Within r²SCAN, ScY₃Ge₂C [#71] is found to have a per-atom electron population of the occupied Y(4d) states of 1.9, a per-atom electron population of the occupied Sc(3d) states of 1.7, a Sc 3d-band center vs. EF (occupied states) of -2.39 eV, a per-atom electron population of the occupied Ge(4s) states of 1.4, a Ge 4s-band center vs. EF (occupied states) of -8.32 eV and a per-atom electron population of the occupied Ge(4p) states of 3.4.